compound	case	method	remark	result
amorphous Si3N4 with NH2 and NH surface densities of 4.3 and 4.3 nm⁻²	etch step (*N)2(*NH)Si(NH2) + HCl(g) → (*N)2(*NH)SiCl + NH3(g) (HCl replacing NH2), surface Si with pre-reaction bonds to N of 1.71, 1.71, 1.81 and 1.85 Å, of which the 1.71 Å one breaks, lateral cell area 1.16 nm²	r2SCAN+rVV10	one patch of a glass that a learned potential made; one site of one small amorphous model; the saddle covers only a later part of the step; the surface is metastable, as it has a lower form	Si-Cl distance at the transition state (a bond that the reaction forms) 2.23 Å; N-H distance at the transition state (a bond that the reaction forms) 1.03 Å; chlorine–hydrogen separation in the transition state for the bond that breaks 2.75 Å; silicon–nitrogen separation in the transition state for the bond that breaks 2.56 Å; lower bound on the wavenumber of the unstable (imaginary) mode at the TS 216 cm⁻¹
Si0.5Ge0.5(100)-(2×1), with one H on each dimer atom	reaction Si-H* + BCl3 → Si-Cl* + BHCl2, 1.22 nm² cell	r2SCAN+rVV10	one random arrangement of the alloy	Si–Cl separation at the saddle point for the bond that forms 2.65 Å; B–H separation at the saddle point for the bond that forms 1.28 Å; Si–H separation at the saddle point for the bond that breaks 1.74 Å; lower bound on the imaginary frequency along the reaction coordinate at the transition state 145 cm⁻¹
Si(100)-(2×1), with one H on each dimer atom	reaction Si-H* + HfCp2Cl2 → Si-Cl* + HfH(C5H5)2Cl (HfCp2Cl2 = dichlorobis(cyclopentadienyl)hafnium), 1.18 nm² cell	r2SCAN+rVV10	-	Si–Cl separation at the saddle point for the bond that forms 2.23 Å; Hf–H separation at the saddle point for the bond that forms 1.95 Å; Si–H separation at the saddle point for the bond that breaks 1.83 Å; Hf–Cl separation at the saddle point for the bond that breaks 3.35 Å; lower bound on the imaginary frequency along the reaction coordinate at the transition state 30 cm⁻¹; ZPE contribution to the energy of the transition state measured from the separated reactants -0.02 eV
clean copper (111) surface	reaction SiMe3Cl → SiMe3* + Cl* (SiMe3Cl = chlorotrimethylsilane), surface cell area 0.88 nm²	r2SCAN+rVV10	-	Si–Cl separation at the saddle point for the bond that breaks 2.45 Å; lower bound on the imaginary frequency along the reaction coordinate at the transition state 176 cm⁻¹; ZPE contribution to the energy of the transition state measured from the separated reactants -0.03 eV
F-covered SiO2(0001) (α-quartz, 9.7 F/nm²)	etch step (*O)2SiF2 + HCl(g) → (*O)SiClF2 + *OH (HCl breaking the Si-O back bond), cell area 1.44 nm²	r2SCAN+rVV10	-	Si-Cl distance at the transition state (a bond that the reaction forms) 2.34 Å; O-H distance at the transition state (a bond that the reaction forms) 1.09 Å; chlorine–hydrogen separation in the transition state for the bond that breaks 1.71 Å; silicon–oxygen separation in the transition state for the bond that breaks 1.77 Å
bare W(110)	reaction SiMe2Cl2 → SiC2H6* + Cl* + Cl* (in which further bonds part too; SiMe2Cl2 = dichlorodimethylsilane), 1.13 nm² cell	r2SCAN+rVV10	-	Si–Cl separation at the saddle point for the bond that breaks 2.16 Å; lower bound on the imaginary frequency along the reaction coordinate at the transition state 168 cm⁻¹; ZPE contribution to the energy of the transition state measured from the separated reactants -0.02 eV